Calculated properties

the product complex of the gas-phase abstraction RhCl3 + H → RhCl2 + HCl, doublet
functional: PBE0-D3(BJ)//ωB97X-D3(BJ)
remark: not checked against measurements; a ground state's spin is unsure
enthalpy at 298 K with respect to the infinitely separated reactants: -246.4 kJ/mol

Si(100)-(2×1):H with one H per dimer atom, reaction Si-H* + Ge2H6 → Si-GeH3* + GeH4, 1.18 nm² cell
functional: ωB97M-V//r2SCAN+rVV10
remark: not checked against measurements
reaction energy (from the separated reactants to the separated products, with the product in its lowest form found): -0.16 eV

C vacancy near the SiO2/4H-SiC interface, with SiO2 on both polar faces, 1.3 Å into the 4H-SiC from interface 1, the Si face, (0001), of 4H-SiC against SiO2, at a site bonded to 4 Si
functional: HSE06
remark: one site in one model; includes a wider rearrangement of the stack; this method missed its lab check
effective correlation energy U (negative for negative-U behavior), charge state -1: -0.16 eV

dissociation of adsorbed HF into F* and H* on Ir(111) at a F precoverage of 13.6 nm⁻², 1.03 nm² cell
functional: RPBE//rev-vdW-DF2
remark: only an estimate, as no saddle converged; a reactant or product has no intact minimum
activation barrier for the back reaction starting from separately adsorbed products: 1.08 eV
Ea,app (from the gas-phase reactant): 1.62 eV
change in transition-state energy from the clean surface, with both energies relative to the gas: 0.88 eV

gaseous Cu(acac)(N2), acac: acetylacetonato
functional: PBE0-D3(BJ)
electric dipole moment: 0.64 D
E(HOMO): -6.31 eV
calculated ε_LUMO − ε_HOMO: 4.86 eV
zero-point energy (ZPE): 316.4 kJ/mol
standard molar entropy S°_m(298 K): 445 J/(mol K)
harmonic wavenumber of the strongest infrared band: 1650 cm^-1

amorphous InGaZnO4, Ga atom (bonded to 4 O; 3.69 Å from the defect) at interstitial H (charge -1; as H on metal; nearest metals Zn at 1.7 Å, Zn at 1.7 Å, Zn at 2.6 Å, Zn at 2.8 Å and Zn at 3.3 Å)
functional: r2SCAN
remark: such values missed their lab check; a learned potential made the glass; usually not the lowest form at this charge; includes a lasting rearrangement of the glass
⁷¹Ga quadrupole coupling constant (C_Q): -18.4 MHz
quadrupole asymmetry parameter η: 0.66

an isolated pair of neutral Al and W atoms, lowest electronic state found, head-on collision, by centre-of-mass energy
functional: scalar-relativistic LDA
remark: not checked against measurements
r_min(E = 300 eV): 0.779 angstrom
r_min(E = 1000 eV): 0.551 angstrom
r_min(E = 3000 eV): 0.3833 angstrom

a-SiO2 with an OH site density of 4.1 sites/nm², reaction O-[C8H11O2Si]* + HfCp(NMe2)3 → O-Hf(C5H5)(NMe2)2* + [C8H11O2Si]NMe2 (HfCp(NMe2)3 = (cyclopentadienyl)tris(dimethylamido)hafnium) at a full inhibitor layer of trimethoxy(phenyl)silane (bound by SiPh(OMe)3 + H* → SiC8H11O2* + CH4O; 2.1 per nm²), 1.45 nm² cell, gas at 10 Pa
functional: transition-state theory on ωB97M-V//r2SCAN+rVV10
remark: not checked against measurements; one patch of a glass that a learned potential made; the slab has a lower form; with estimated vibrations
log10 of the net turnover frequency in s⁻¹ at 150 °C, neglecting competing reactions: -25.1
log10 of the net turnover frequency in s⁻¹ at 250 °C, neglecting competing reactions: -21.6
log10 of the net turnover frequency in s⁻¹ at 350 °C, neglecting competing reactions: -19.2